DFT results

SrLaO4 [Cm, #8], +2.25% biaxial strain in (100), no Poisson relaxation by DFT-PBEsol (remark: without LO-TO splitting) => highest optical phonon frequency at Γ 1032 1/cm
strontium iodide [R-3m, #166] by HSE06+D3 (remark: without LO-TO splitting) => highest optical phonon frequency at Γ 133 1/cm
Ag2ScGaSSe3 [P1, #1] by DFT (r2SCAN) (remark: without LO-TO splitting) => highest optical phonon frequency at Γ 350 1/cm
ordered Mg0.5Cd0.25Hg0.25Se [Pm, #6], ε_biax = +1% in the (100) plane by DFT (r2SCAN) (remark: without LO-TO splitting) => highest optical phonon frequency at Γ 291 1/cm
monoclinic zirconia, under uniaxial strain of -2.4% in the [010] direction by DFT-PBEsol (remark: without LO-TO splitting) => highest optical phonon frequency at Γ 751 1/cm; vs measured: unstrained ZrO2 (monoclinic, P21/c): highest zone-centre phonon = 757 cm⁻¹ (highest Raman-active mode, Raman spectroscopy)
AgZnIn [F-43m, #216] by DFT (LDA) (remark: without LO-TO splitting) => highest optical phonon frequency at Γ 164 1/cm
MgZn5O6 [P31m, #157] by PET-MAD-S 1.6+D3(BJ) (machine-learned potential) (remark: without LO-TO splitting) => highest optical phonon frequency at Γ 558 1/cm
IrRh5Ni3 [P31m, #157], in the unit cell of Co5IrNi3 by DFT (r2SCAN) (remark: without LO-TO splitting) => highest optical phonon frequency at Γ 343 1/cm
CrRh4 [I4/m, #87] by PET-OMat-S (machine-learned potential) (remark: without LO-TO splitting) => highest optical phonon frequency at Γ 218 1/cm
CaLaPt [Cmcm] by DFT-PBEsol (remark: without LO-TO splitting) => highest optical phonon frequency at Γ 181 1/cm
ordered LiIn0.5Al0.5Se2 [I-4, #82] by DFT (r2SCAN) (remark: without LO-TO splitting) => highest optical phonon frequency at Γ 362 1/cm
ordered CsK1.5Na0.5H2F [C2, #5], ε_biax = +1% in the (001) plane by DFT (r2SCAN) (remark: without LO-TO splitting) => highest optical phonon frequency at Γ 888 1/cm
In3GaPSb3 [R3m] by DFT (r2SCAN) (remark: without LO-TO splitting) => highest optical phonon frequency at Γ 302 1/cm
AgGaSiSe4 [I-4, #82] by PET-MAD-S 1.6 (machine-learned potential) (remark: without LO-TO splitting) => highest optical phonon frequency at Γ 401 1/cm
NiAl4 [R-3m, #166], in the unit cell of AgAl4 by DFT-PBEsol (remark: without LO-TO splitting) => highest optical phonon frequency at Γ 278 1/cm
ordered Ta0.5Nb0.5As0.5P0.5 [Pc, #7], ε_biax = +1% in the (010) plane by SevenNet-l3i5 (machine-learned potential) (remark: without LO-TO splitting) => highest optical phonon frequency at Γ 346 1/cm